First-principles data

At the PBEsol level, the (001) surface of Fe2Pt2Pd5 (C2/m) (7.8 Å film) shows a surface formation energy of 2.20 J m⁻². According to HISS+SOC, IrBaGe(1 0 0) (P4/nmm, No. 129) (10.5 Å thick) (remark: doubtful: it includes the strain energy of another functional's geometry) has a surface formation energy of 0.83 J m⁻². According to HSE06, the (001) surface of BaTeO4 (P21/c) (20.3 Å film) has a surface formation energy of 0.49 J m⁻². According to HISS, the (010) surface of Ru2AgCu3 (Amm2) (7.5 Å film) (remark: doubtful: it includes the strain energy of another functional's geometry) has a surface formation energy of 1.29 J m⁻². According to PET-OMat-S (machine-learned potential), CuNi2Y(11-20) (R-3m, No. 166) (4.0 Å thick) has a surface formation energy of 1.54 J m⁻². According to PET-OMat-S (machine-learned potential), InPu(1 1 0) (P4/mmm, No. 123) (13.2 Å thick) has a surface formation energy of 0.87 J m⁻². According to PET-OMat-S (machine-learned potential), CuSrP(11-20) (P-6m2, No. 187) (14.1 Å thick) has a surface formation energy of 0.87 J m⁻². At the HSE06 level, the (11-20) surface of CaLa2P (R-3m) (8.0 Å film) (remark: doubtful: it includes the strain energy of another functional's geometry) shows a surface formation energy of 0.77 J m⁻².